First-principles data

Crystal; Space group; Functional; Result
V4W4Mo3; C2/m; r2SCAN; heat of formation -0.10 eV atom⁻¹
nepheline (KNa3Al4Si4O16); -; r2SCAN shifted to the HSE06 gap; "photon energy at which the direct absorption coefficient reaches 1 μm⁻¹ 7.61 eV; calculated energy difference ΔE (absorption onset minus band gap) 1.15 eV; photon energy at which the direct absorption coefficient reaches 10 μm⁻¹ 8.06 eV; coefficient of direct absorption for 589 nm light 0.00 per μm; ideal solar cell efficiency for a 0.5 μm thick absorber with direct absorption only 0.0 %"
Cs2KPaF8; I-4m2, no. 119; r2SCAN with spin–orbit coupling; "spin splitting of the valence band 0.00 meV; conduction-band spin splitting Δ_c 0.00 meV"
Cs2H2SiP4O14; P-1, no. 2; r2SCAN; "DOS effective mass m_d* of the conduction band 0.51 m0; N_c at 300 K 9.2e+18 per cm³; splitting between the lowest and second-lowest conduction bands 1.49 eV; hole effective mass m_h* 6.6 m0; m_h* (DOS) 7.8 m0; effective density of states in the valence band at 300 K 5.5e+20 per cm³"
ordered CaIn0.8Ga0.2; P4/mmm, no. 123; r2SCAN; N(E_F) 0.43 per eV per atom
YAgAuSi2; I-4m2, no. 119; r2SCAN; "bare plasma frequency ω_pl 4.60 eV; square root of the mean-square Fermi velocity 8.73 ×10⁵ m/s; resistivity–mean free path product (ρλ) 20.7 ×10⁻¹⁶ Ω m²; smallest principal plasma frequency 4.34 eV; ω_p,max 4.73 eV; electrical resistivity times electron mean free path (ρ·λ) for transport along the best axis 20.6 ×10⁻¹⁶ Ω m²"
Ti4AuSi4; C2/m, no. 12; r2SCAN; "real relative permittivity (n² − k²) at 633 nm 2.4; dielectric loss factor ε″ at 633 nm wavelength 20"
MgPd14Ga; P4/mmm, no. 123; r2SCAN; "real relative permittivity (n² − k²) at 633 nm -13; dielectric loss factor ε″ at 633 nm wavelength 19"